Simulation summary

r²SCAN+rVV10 run on polar orthorhombic (Pca21) HfO2 with uncompensated vacancies on 3.12% of the O sites, (001) film at +2% biaxial strain, Hf32O62 cell finished: mean q_B(Hf) = 2.65 e, mean q_B(O) = -1.37 e
r²SCAN+rVV10 run on HfO2, polar orthorhombic Pca21 structure, O sublattice 1.56% vacant with no charge compensation, Hf32O63 cell, film with (001) orientation at 0% equibiaxial strain finished: mean q_B(Hf) = 2.69 e, mean q_B(O) = -1.37 e
r²SCAN+rVV10 run on oxygen-deficient m-Hf0.75Zr0.25O2, S.G. P21/c, 6.25% of the oxygen sublattice vacant without charge compensation, relaxed lattice parameters and positions (zero stress), one Hf24Zr8O60 SQS, no configurational averaging finished: mean q_B(Hf) = 2.66 e, mean q_B(Zr) = 2.23 e, mean q_B(O) = -1.36 e
r²SCAN+rVV10 run on antipolar orthorhombic Pbca HfO2, on a (011) polar-phase template at +1% epitaxial strain, each phase in its own minimum-energy orientation finished: mean q_B(Hf) = 2.73 e, mean q_B(O) = -1.37 e
r²SCAN+rVV10 run on tetragonal (P42/nmc) Hf0.5Zr0.5O2, clamped to the polar phase's (101) plane at +2% biaxial strain, in its own lowest orientation, one quasi-random Hf16Zr16O64 cell (remark: the tetragonal cell is distorted, and is tetragonal only on average) finished: mean q_B(Hf) = 2.73 e, mean q_B(Zr) = 2.70 e, mean q_B(O) = -1.36 e
r²SCAN+rVV10 run on oxygen-deficient m-Hf0.5Zr0.5O2, S.G. P21/c, 4.69% of the oxygen sublattice vacant without charge compensation, relaxed lattice parameters and positions (zero stress), one Hf16Zr16O61 SQS, no configurational averaging finished: mean q_B(Hf) = 2.68 e, mean q_B(Zr) = 2.48 e, mean q_B(O) = -1.36 e
r²SCAN+rVV10 run on nitrogen-doped polar orthorhombic HfO2 (space group Pca2_1), N on 6.25% of anion sites, compensating V_O on 3.12% of O sites, Hf32O58N4 cell at its equilibrium lattice parameters finished: mean q_B(Hf) = 2.71 e, mean q_B(O) = -1.37 e, mean q_B(N) = -1.80 e
r²SCAN+rVV10 run on tetragonal (P42/nmc) HfO2 with N on 1.56% of the anion sites and F on 1.56% of the anion sites, Hf32O62NF cell at its equilibrium lattice parameters finished: mean q_B(Hf) = 2.73 e, mean q_B(O) = -1.37 e, mean q_B(F) = -0.81 e, mean q_B(N) = -1.75 e
r²SCAN+rVV10 run on polar orthorhombic (Pca21) HfO2 with uncompensated vacancies on 6.25% of the O sites, stress-free, Hf32O60 cell finished: mean q_B(Hf) = 2.57 e, mean q_B(O) = -1.37 e
r²SCAN+rVV10 run on Hf0.5Zr0.5O2, polar orthorhombic Pca21 structure, O sublattice 1.56% vacant with no charge compensation, film orientation (001), -2% biaxial strain, Hf16Zr16O63 simulation cell, one quasi-random structure finished: mean q_B(Hf) = 2.72 e, mean q_B(Zr) = 2.61 e, mean q_B(O) = -1.35 e
r²SCAN+rVV10 run on nitrogen-doped polar orthorhombic Hf0.5Zr0.5O2 (space group Pca2_1), N on 9.38% of anion sites, compensating V_O on 4.69% of O sites, relaxed lattice parameters and positions (zero stress), one Hf16Zr16O55N6 SQS, no configurational averaging (remark: a more distorted form of the stress-free polar phase is lower) finished: mean q_B(Hf) = 2.69 e, mean q_B(Zr) = 2.63 e, mean q_B(O) = -1.36 e, mean q_B(N) = -1.74 e
r²SCAN+rVV10 run on Hf0.5Zr0.5O2, polar orthorhombic Pca21 structure, O sublattice 1.56% vacant with no charge compensation, relaxed lattice parameters and positions (zero stress), one Hf16Zr16O63 SQS, no configurational averaging finished: mean q_B(Hf) = 2.73 e, mean q_B(Zr) = 2.62 e, mean q_B(O) = -1.36 e
r²SCAN+rVV10 run on orthorhombic antipolar Hf0.75Zr0.25O2 (space group No. 61, Pbca) containing uncompensated oxygen vacancies on 3.12% of the O sublattice, relaxed lattice parameters and positions (zero stress), one Hf24Zr8O62 SQS, no configurational averaging finished: mean q_B(Hf) = 2.70 e, mean q_B(Zr) = 2.46 e, mean q_B(O) = -1.36 e
r²SCAN+rVV10 run on vacancy-compensated N-doped HfO2 (monoclinic, P21/c) with 3.12% N on anion sites and 1.56% vacancies on O sites, in-plane lattice fixed to that of the (111)-oriented polar phase under 0% biaxial strain, own lowest-energy orientation, Hf32O61N2 supercell (remark: the monoclinic phase is strongly distorted) finished: mean q_B(Hf) = 2.72 e, mean q_B(N) = -1.76 e, mean q_B(O) = -1.37 e
r²SCAN+rVV10 run on tetragonal (P42/nmc) HfO2 with N on 9.38% of the anion sites and compensating vacancies on 4.69% of the O sites, stress-free, Hf32O55N6 cell finished: mean q_B(Hf) = 2.70 e, mean q_B(N) = -1.81 e, mean q_B(O) = -1.37 e
r²SCAN+rVV10 run on tetragonal (P42/nmc) Hf0.5Zr0.5O2 with S on 3.12% of the anion sites, relaxed lattice parameters and positions (zero stress), one Hf16Zr16O62S2 SQS, no configurational averaging (remark: the tetragonal cell is distorted, and is tetragonal only on average) finished: mean q_B(Hf) = 2.72 e, mean q_B(Zr) = 2.67 e, mean q_B(O) = -1.35 e, mean q_B(S) = -1.12 e